DFT results

We ran DFT (PBEsol) on BiAgTe<sub>2</sub> (I-42d) and found that its minimum optical phonon frequency ω<sub>min</sub> at the Γ point (imaginary modes negative) is 19.13 cm^-1.
When BiGaO<sub>4</sub> (Cmmm) is calculated with MACE-MPA-0 (machine-learned potential), the minimum optical phonon frequency ω<sub>min</sub> at the Γ point (imaginary modes negative) is 116.2 cm^-1.
We ran MACE-MPA-0+D3(BJ) (machine-learned potential) on In<sub>3</sub>AlCd<sub>2</sub>Se<sub>8</sub> (R-3m) and found that its minimum optical phonon frequency ω<sub>min</sub> at the Γ point (imaginary modes negative) is 29.44 cm^-1.
When Pt<sub>5</sub>Y<sub>2</sub>Si<sub>2</sub> (P4/mmm) is calculated with DFT (r2SCAN), the minimum optical phonon frequency ω<sub>min</sub> at the Γ point (imaginary modes negative) is 70.62 cm^-1.
We ran DFT (PBEsol) on Pd<sub>6</sub>Cd<sub>2</sub>B (Fm-3m) and found that its minimum optical phonon frequency ω<sub>min</sub> at the Γ point (imaginary modes negative) is 76.90 cm^-1.
When Ga<sub>2</sub>AgS<sub>3</sub>I (Cm) is calculated with DFT (PBEsol), the minimum optical phonon frequency ω<sub>min</sub> at the Γ point (imaginary modes negative) is 25.49 cm^-1.
We ran DFT (PBEsol) on Sc3ZrNi2 (P4/mmm) and found that its minimum optical phonon frequency ω<sub>min</sub> at the Γ point (imaginary modes negative) is 86.08 cm^-1.
We ran DFT (PBEsol) on Al<sub>2</sub>AuLiSe<sub>4</sub> (I-42m) and found that its minimum optical phonon frequency ω<sub>min</sub> at the Γ point (imaginary modes negative) is 22.59 cm^-1.